Simulation summary

fluorinated wurtzite ZnO(10$\bar{1}$0) slab, 11.9 F per nm², surface Zn atom (bonded to 3 F and O, and to F of the adsorbate; 1.2 Å below the adsorbate-free surface's top heavy atom) beside reacted NF3 (split into NO (with O from the slab, with no bond to the surface) and 3 × F (on Zn)), at a coverage of 0.75/nm² by r²SCAN on r²SCAN+rVV10 geometries (remark: the surface is metastable, as it has a lower form; other products may be lower) -> Bader effective charge of zinc in the ground state 1.48 e, final-state partial charge on Zn from Bader analysis, including the charge of the core hole 2.10 e